Simulation summary

| crystal | symmetry | case | method | result |
|---|---|---|---|---|
| orthorhombic InScSe3Zn | Cmcm, No. 63 | biaxial ε∥ = +1%, (010) plane | r2SCAN | strain energy per atom 1.327 meV per atom; direction-averaged in-plane stress σip (positive for tension) 0.841 GPa |
| Mg4SeTe3 | R3m | -2.4% biaxial strain in the (0001) plane | MACE-MPA-0 (machine-learned potential) | strain energy per atom 8.897 meV per atom; direction-averaged in-plane stress σip (positive for tension) -1.908 GPa |
| Ca3SnSe4 | P4/mmm | -2.4% biaxial strain in the (001) plane | rVV10 | strain energy per atom 14.04 meV per atom; direction-averaged in-plane stress σip (positive for tension) -3.646 GPa |
| thortveitite (O7Sc2Si2) | C2/m, No. 12 | biaxial ε∥ = +3%, (100) plane | PET-OMat-S (machine-learned potential) | strain energy per atom 15.90 meV per atom; direction-averaged in-plane stress σip (positive for tension) 7.168 GPa |
| orthorhombic Sb2Se3 | Pnma, No. 62 | biaxial ε∥ = -2%, (100) plane | rVV10 | strain energy per atom 4.757 meV per atom; direction-averaged in-plane stress σip (positive for tension) -1.329 GPa |
| orthorhombic Cd4SSe4Zn | Imm2, No. 44 | shear strain of +1.5% between the [100] and [010] directions | MACE-MPA-0 (machine-learned potential) | strain energy per atom 0.166 meV per atom; shearing stress (τ) 0.126 GPa |
| hexagonal AlPdTi | P63/mmc, No. 194 | +2% (0001) biaxial strain, out-of-plane dimension fixed | EAM (force field) | strain energy per atom 9.390 meV per atom; direction-averaged in-plane stress σip (positive for tension) 4.353 GPa |
| rhombohedral GeTe | - | -0.5% axial strain in the [1-100] direction | WC | strain energy per atom 0.161 meV per atom; tension-positive uniaxial stress -0.392 GPa |